At the PBEsol+DMFT at 600 K with a fixed double counting, paramagnetic, with an assumed rate for phonons level, tetragonal Fe₃Co₂NiSi₂ (space group P-4m2) (double counting: fixed, bands: pbesol, kelvin: 600) shows a DMFT resistivity in the paramagnetic state at 600 K of 162 micro-ohm cm and a DMFT thermopower in the paramagnetic state at 600 K of -27 μV/K.
At the r²SCAN+DMFT at 600 K with J = 1.1 eV and a fixed double counting, paramagnetic, with an assumed rate for phonons level, trigonal KBa₃Mn₆Ga₂As₈ (space group P-3m1) (j: 1.1, double counting: fixed, bands: r2scan, kelvin: 600) shows a DMFT resistivity in the paramagnetic state at 600 K of 494 micro-ohm cm.